DFT results

According to r²SCAN, hexagonal La5Ru19P12 (P-62m, hexagonal) has a net spin moment of 0.0 μB per atom.